| Compound | System | Theory | Remark | Lattice thermal conductivity κL at 300 K with the defect modeled as a massless force-constant perturbation [W/mK] |
|---|---|---|---|---|
| 4H-silicon carbide | interstitial nitrogen, 4H polytype, neutral, 1 unpaired electron, 1e20 defects/cm³, averaged over directions | r2SCAN + T-matrix and Boltzmann transport | this method missed its lab check; leaves out scattering by the defect's spin or reorientation | 252 |